Computed values

At the CHGNet 0.3.0+D3(BJ) (machine-learned potential) level, a two-dimensional crystal of MoSeTe (space group No. 186) (2-layer-thick film) shows a cleavage energy Ecl of 0.65 J m-2.
According to r²SCAN+D3(BJ), a sheet of Bi5SbS3Te6 (space group Cm) (2 layers) has a cleavage energy Ecl of 0.30 J m-2.
According to HSE06+D3, a two-dimensional crystal of AsO2 (space group No. 62) (2-layer-thick film) has a cleavage energy Ecl of 0.77 J m-2.
At the r²SCAN+D3(BJ) level, a sheet of PdP2S6 (space group C2) (3 layers) shows a cleavage energy Ecl of 0.31 J m-2.